Computed values

Calculations on Sr3MgAs6O18I2 (R3, rhombohedral) with r²SCAN+rVV10 yield a bulk modulus of 59 GPa. Calculations on BaHfSeS2 (Pnma) with r²SCAN+rVV10 yield a bulk modulus of 73 GPa.